DFT results

compound & system & functional & remark & IP (average of both sides) [eV] & electron affinity referenced to the mean vacuum level of the two surfaces [eV] & theoretical energy gap (counting any surface states) [eV] \\
\hline
freestanding (211)-oriented antipolar Pbca HfO$_{2}$ thin film with a thickness of 3 cation layers & clean slab, indexed to a 10.0 × 5.2 × 5.0 Å bulk cell & r2SCAN+rVV10 & not checked against measurements; the k-mesh can miss a band edge & 7.02 & 2.78 & 4.2 \\